Calculated properties

crystal, space group, case, theory, isotropic part of the surface stress tensor (positive for tension) [N/m]
Ba6Ga5O, R-3c, "(10-14) surface plane, top layer Ba, then Ba and 2 Ga", r²SCAN, 0.8
Mn2AlB2, P4/mbm, "(201) surface, ending in B over Mn", r²SCAN, -0.9
Mg5CrS6, C2/m, "(1 1 1) surface plane, top layer Mg2S2, then MgCrS2", r²SCAN, 1.0
tetragonal SrCuO2, -, "(0 0 1) surface plane, top layer a half-occupied layer of Sr, then CuO2", r²SCAN, -0.1